{"compound": "tetragonal CuNb5Pt4(110) surface", "space_group": "P4/mmm, No. 123", "system": "thickness t = 5.9 Å", "method": "SevenNet-0 (machine-learned potential)", "surface energy per unit area [J m-2]": 1.74}
{"compound": "tetragonal CoCuPt2(100) surface", "space_group": "I4/mmm, No. 139", "system": "thickness t = 7.6 Å", "method": "r²SCAN", "surface energy per unit area [J m-2]": 1.94}
{"compound": "monoclinic C3N2Zr6(110) surface", "space_group": "C2/m, No. 12", "system": "thickness t = 14.1 Å", "method": "LDA", "remark": "doubtful: it includes the strain energy of another functional's geometry", "surface energy per unit area [J m-2]": 2.72}
{"compound": "orthorhombic Au2Se4SiSr(010) surface", "space_group": "I222, No. 23", "system": "thickness t = 7.7 Å", "method": "r²SCAN", "surface energy per unit area [J m-2]": 0.37}